Simulation summary

A 2D sheet of Bi₂SbScTe₆ was studied in PBEsol, where its theoretical maximum bandgap in the neighbourhood of the Fermi energy equals 0.979 eV and its theoretical energy of the lowest unoccupied state relative to the highest occupied state equals 0.979 eV.